{"compound": "Zr2Co6C", "space_group": "Fm-3m", "system": "(311) surface", "method": "r²SCAN", "WF [eV]": 3.8}
{"compound": "rhombohedral Sr2CuO2Cl", "space_group": "R-3m, No. 166", "method": "Boltzmann equation in r2SCAN", "off-diagonal fraction κOD/κL at 300 K (BTE, r2SCAN) [%]": 3.00, "ratio of κL in the most conductive direction to that in the least conductive at 300 K (Boltzmann transport, r²SCAN)": 1.23, "minimum principal component of κph(300 K) from the BTE at the r²SCAN level [W/m-K]": 3.97, "mean relative phonon linewidth at 300 K (BTE, r2SCAN) [%]": 1.80, "Tr(κL)/3 (r2SCAN, T = 300 K) [W/m-K]": 4.58}
{"compound": "cubic LiMgCr4Se8", "space_group": "F-43m, No. 216", "method": "r²SCAN", "ΔEf [eV/atom]": -1.0}
{"compound": "MgNi3Si2", "space_group": "Imma", "method": "r²SCAN", "ΔEf [eV/atom]": -0.5}
{"compound": "orthorhombic AcTaO4", "space_group": "Cmc21, No. 36", "method": "the Bethe-Salpeter equation for an X-ray absorption spectrum (on r2SCAN's bands)", "remark": "at one of O's 4 sites", "BSE-calculated cross-section σ at the first peak of the oxygen K-edge NEXAFS spectrum [Mb]": 2.24}
{"compound": "Fe3Ge2", "space_group": "P-6m2", "method": "Meep, on r2SCAN", "WGP ER (λ = 365 nm) [dB]": 24.0, "wire-grid transmittance T at λ = 365 nm [%]": 65}
{"compound": "CdGaON", "space_group": "Pmc21", "method": "r²SCAN", "phonon mean free path at which the normalized cumulative κL reaches 0.5 (BTE with r2SCAN, T = 300 K) [nm]": 121.6, "r2SCAN BTE 4ph share of heat-carrying phonon scattering at T = 300 K [%]": 8.3}
{"compound": "orthorhombic TlEr3Te2", "space_group": "Immm, No. 71", "method": "r2SCAN+rVV10", "ΔEf [eV/atom]": -1.2}
{"compound": "tetragonal KPrTe4", "space_group": "P4/nbm, No. 125", "method": "r²SCAN", "ΔEf [eV/atom]": -1.1}
{"compound": "orthorhombic TiIrSi", "space_group": "Pnma, No. 62", "method": "r²SCAN", "ΔEf [eV/atom]": -1.1}
{"compound": "tetragonal AgHg2GaTe4", "space_group": "I-42m, No. 121", "method": "r2SCAN+rVV10", "lattice thermal conductivity along the a axis at 300 K from the Boltzmann transport equation with r2SCAN [W/m-K]": 0.59, "lattice thermal conductivity along the b axis at 300 K (BTE, r2SCAN) [W/m-K]": 0.59, "κL,c(300 K) from DFT (r2SCAN) + phonon BTE [W/m-K]": 0.40, "phonon mean free path at which the normalized cumulative κL reaches 0.5 (BTE with r2SCAN, T = 300 K) [nm]": 9.4, "directionally averaged lattice thermal conductivity κl at 300 K for a monoisotopic composition (Peierls–Boltzmann equation, r2SCAN) [W/m-K]": 0.53, "r2SCAN BTE 4ph share of heat-carrying phonon scattering at T = 300 K [%]": 38.8}
{"compound": "tetragonal BeGaAlTe4", "space_group": "I-4, No. 82", "method": "r²SCAN", "magnetization M [Bohr magnetons per atom]": 0.0}